* monoclinic ZrO2, F_O-Ca_Zr pair, in its lowest form at each charge: DD-r2SCAN (remark: not checked against measurements) lowest eigenvalue of the elastic dipole tensor in charge state -1, with the Fermi level at the VBM (positive for lattice expansion) 6.2 eV, intermediate principal value of the force dipole tensor (elastic dipole, positive for dilation of the crystal) in the -1 charge state, EF at the valence band top 7.7 eV, largest principal value of the elastic dipole tensor in charge state -1 with the Fermi level at the VBM (positive for lattice expansion) 14.2 eV
* monoclinic HfO2 (P21/c), Si on Hf's site next to W on Hf's site, charge +1, C1 symmetry, local vibrational mode: the highest of 2, mainly a stretch of O-Si: RPBE at r2SCAN's lattice (remark: its lab check passed, but had no case like this) harmonic wavenumber ν̃ 934 cm^-1
* CoSi2 (Fm-3m), (111) cleavage through a layer of substitutional Mo on Co sites, fluorite-type structure, 2.05 Mo per nm² or 1 per 4 primitive cells of the plane, neutral cell, cut between atomic planes 1.53 Å apart, with Si outermost on both sides: r2SCAN+rVV10 on r2SCAN geometries (remark: not checked against measurements) change in rigid work of separation per Mo atom relative to the pure crystal -0.38 eV, σ_max of the rigid traction–separation curve (estimated at the r²SCAN peak position) 30.0 GPa, estimated change in peak cohesive stress (σ_max − σ_max,pure)/σ_max,pure at the r2SCAN peak-traction opening -5.7 %
* bare W(110), surface W atom (bonded to 10 W, and to P of the adsorbate; level with the adsorbate-free surface's top heavy atom) beside reacted BuPO3H2 (split into C4H10O2P (on W) and OH (on W)), coverage 0.67 per nm²: r2SCAN+rVV10 (remark: other products may be lower) shortest W–W bond length 2.71 Å, longest W–W bond 3.23 Å, W–P bond length to the adsorbate 2.39 Å